Calculated properties

formula, symmetry, theory, result
PtCu3Zn4, Pmma, r2SCAN, unscreened plasma energy of the conduction electrons 7.06 eV; lowest principal unscreened plasma frequency 6.60 eV; lowest volume plasmon energy Ep 13.26 eV; plasmonic figure of merit −ε′/ε″ at 633 nm 1.9; percentage of solar radiation absorbed by an opaque slab 21 %; visible light transmittance of a 10 nm film 40 %
La2Pt3AlSi4, P-4m2, r2SCAN, unscreened plasma energy of the conduction electrons 4.53 eV; lowest principal unscreened plasma frequency 2.42 eV; lowest volume plasmon energy Ep 15.94 eV; percentage of solar radiation absorbed by an opaque slab 46 %; visible light transmittance of a 10 nm film 29 %; energy width ΔE of the hyperbolic window 0.00 eV
Hf3Ni2IrGa3, P-62m, r2SCAN, unscreened plasma energy of the conduction electrons 2.98 eV; lowest principal unscreened plasma frequency 1.47 eV; lowest volume plasmon energy Ep 17.66 eV; percentage of solar radiation absorbed by an opaque slab 49 %; visible light transmittance of a 10 nm film 19 %; energy width ΔE of the hyperbolic window 0.13 eV
CaAu4Ga2, I4/mmm, r2SCAN, unscreened plasma energy of the conduction electrons 5.77 eV; lowest principal unscreened plasma frequency 5.22 eV; lowest volume plasmon energy Ep 10.73 eV; plasmonic figure of merit −ε′/ε″ at 633 nm 1.1; percentage of solar radiation absorbed by an opaque slab 25 %; visible light transmittance of a 10 nm film 25 %
Sr2ScSnO6, Fm-3m, r2SCAN, unscreened plasma energy of the conduction electrons 1.87 eV; lowest volume plasmon energy Ep 1.25 eV; width of the transparency window above the plasmon 4.87 eV; percentage of solar radiation absorbed by an opaque slab 79 %; visible light transmittance of a 10 nm film 98 %; mean interband ε″ (800–2500 nm) 1.3
Zr8C3Sb2N3, P-3m1, r2SCAN, unscreened plasma energy of the conduction electrons 3.79 eV; lowest principal unscreened plasma frequency 2.44 eV; lowest volume plasmon energy Ep 16.22 eV; plasmonic figure of merit −ε′/ε″ at 633 nm 0.40; percentage of solar radiation absorbed by an opaque slab 39 %; visible light transmittance of a 10 nm film 29 %
Zr6PdZn, I4/mmm, r2SCAN, unscreened plasma energy of the conduction electrons 2.89 eV; lowest principal unscreened plasma frequency 2.65 eV; lowest volume plasmon energy Ep 16.03 eV; plasmonic figure of merit −ε′/ε″ at 633 nm 0.41; percentage of solar radiation absorbed by an opaque slab 35 %; visible light transmittance of a 10 nm film 22 %
Y5IrS4, I4/mmm, r2SCAN, unscreened plasma energy of the conduction electrons 3.72 eV; lowest principal unscreened plasma frequency 2.34 eV; lowest volume plasmon energy Ep 13.16 eV; plasmonic figure of merit −ε′/ε″ at 633 nm 0.28; percentage of solar radiation absorbed by an opaque slab 46 %; visible light transmittance of a 10 nm film 61 %
Ca2CuGeSi2, Fmmm, r2SCAN, unscreened plasma energy of the conduction electrons 2.09 eV; lowest principal unscreened plasma frequency 1.63 eV; lowest volume plasmon energy Ep 14.13 eV; percentage of solar radiation absorbed by an opaque slab 58 %; visible light transmittance of a 10 nm film 25 %; energy width ΔE of the hyperbolic window 0.00 eV
Ca2ZnIn3, Cm, r2SCAN, unscreened plasma energy of the conduction electrons 3.74 eV; lowest principal unscreened plasma frequency 3.56 eV; lowest volume plasmon energy Ep 11.55 eV; percentage of solar radiation absorbed by an opaque slab 42 %; visible light transmittance of a 10 nm film 17 %; energy width ΔE of the hyperbolic window 0.00 eV
YNiIrGe2, P4/nmm, r2SCAN, unscreened plasma energy of the conduction electrons 4.15 eV; lowest principal unscreened plasma frequency 2.73 eV; lowest volume plasmon energy Ep 18.45 eV; percentage of solar radiation absorbed by an opaque slab 46 %; visible light transmittance of a 10 nm film 25 %; energy width ΔE of the hyperbolic window 0.00 eV
BaRh5P2, Immm, r2SCAN, unscreened plasma energy of the conduction electrons 3.55 eV; lowest principal unscreened plasma frequency 3.11 eV; lowest volume plasmon energy Ep 16.79 eV; plasmonic figure of merit −ε′/ε″ at 633 nm 0.06; percentage of solar radiation absorbed by an opaque slab 41 %; visible light transmittance of a 10 nm film 22 %
Ca2Pd3Ge4Si, P-4m2, r2SCAN, unscreened plasma energy of the conduction electrons 4.38 eV; lowest principal unscreened plasma frequency 3.03 eV; lowest volume plasmon energy Ep 14.46 eV; plasmonic figure of merit −ε′/ε″ at 633 nm 0.17; percentage of solar radiation absorbed by an opaque slab 42 %; visible light transmittance of a 10 nm film 33 %
TmPdZn, Pnma, r2SCAN, unscreened plasma energy of the conduction electrons 4.31 eV; lowest principal unscreened plasma frequency 3.15 eV; lowest volume plasmon energy Ep 13.22 eV; plasmonic figure of merit −ε′/ε″ at 633 nm 0.42; percentage of solar radiation absorbed by an opaque slab 38 %; visible light transmittance of a 10 nm film 30 %
Nb4W5Mo, P4/mmm, r2SCAN, unscreened plasma energy of the conduction electrons 7.40 eV; lowest principal unscreened plasma frequency 6.86 eV; lowest volume plasmon energy Ep 14.61 eV; plasmonic figure of merit −ε′/ε″ at 633 nm 0.15; percentage of solar radiation absorbed by an opaque slab 34 %; visible light transmittance of a 10 nm film 19 %
Bi2Te3-type In2Te3, R-3m, r2SCAN+rVV10, unscreened plasma energy of the conduction electrons 2.39 eV; lowest principal unscreened plasma frequency 2.07 eV; lowest volume plasmon energy Ep 14.83 eV; percentage of solar radiation absorbed by an opaque slab 57 %; visible light transmittance of a 10 nm film 29 %; energy width ΔE of the hyperbolic window 0.00 eV
BaLaRuIn2, P4/mmm, r2SCAN, unscreened plasma energy of the conduction electrons 3.58 eV; lowest principal unscreened plasma frequency 3.09 eV; lowest volume plasmon energy Ep 12.20 eV; percentage of solar radiation absorbed by an opaque slab 53 %; visible light transmittance of a 10 nm film 28 %; energy width ΔE of the hyperbolic window 0.00 eV
Sr2Zn3In, Cm, r2SCAN, unscreened plasma energy of the conduction electrons 3.48 eV; lowest principal unscreened plasma frequency 2.67 eV; lowest volume plasmon energy Ep 10.91 eV; plasmonic figure of merit −ε′/ε″ at 633 nm 0.48; percentage of solar radiation absorbed by an opaque slab 38 %; visible light transmittance of a 10 nm film 28 %
Hg2SiF5, Cm, r2SCAN+rVV10, unscreened plasma energy of the conduction electrons 3.49 eV; lowest principal unscreened plasma frequency 0.11 eV; lowest volume plasmon energy Ep 3.68 eV; interband transition threshold 7.91 eV; width of the transparency window above the plasmon 4.23 eV; plasmonic figure of merit −ε′/ε″ at 633 nm 2.3
Ti2Ni3Pd3, Pmmm, r2SCAN, unscreened plasma energy of the conduction electrons 2.28 eV; lowest principal unscreened plasma frequency 2.17 eV; lowest volume plasmon energy Ep 10.55 eV; percentage of solar radiation absorbed by an opaque slab 36 %; visible light transmittance of a 10 nm film 8 %; energy width ΔE of the hyperbolic window 0.00 eV
MgPd6Sb2, P-62m, r2SCAN, unscreened plasma energy of the conduction electrons 4.23 eV; lowest principal unscreened plasma frequency 3.94 eV; lowest volume plasmon energy Ep 17.50 eV; plasmonic figure of merit −ε′/ε″ at 633 nm 0.53; percentage of solar radiation absorbed by an opaque slab 39 %; visible light transmittance of a 10 nm film 29 %
La2ScMg, P4/mmm, r2SCAN, unscreened plasma energy of the conduction electrons 3.53 eV; lowest volume plasmon energy Ep 10.59 eV; plasmonic figure of merit −ε′/ε″ at 633 nm 0.52; percentage of solar radiation absorbed by an opaque slab 37 %; visible light transmittance of a 10 nm film 27 %; energy width ΔE of the hyperbolic window 0.00 eV
WRu2Ir, Ama2, r2SCAN, unscreened plasma energy of the conduction electrons 4.73 eV; lowest principal unscreened plasma frequency 4.50 eV; percentage of solar radiation absorbed by an opaque slab 37 %; visible light transmittance of a 10 nm film 9 %; energy width ΔE of the hyperbolic window 0.00 eV; mean interband ε″ (800–2500 nm) 47
Pd4CuAg3, I4/mmm, r2SCAN, unscreened plasma energy of the conduction electrons 6.79 eV; lowest principal unscreened plasma frequency 6.43 eV; plasmonic figure of merit −ε′/ε″ at 633 nm 0.50; percentage of solar radiation absorbed by an opaque slab 34 %; visible light transmittance of a 10 nm film 32 %; energy width ΔE of the hyperbolic window 0.00 eV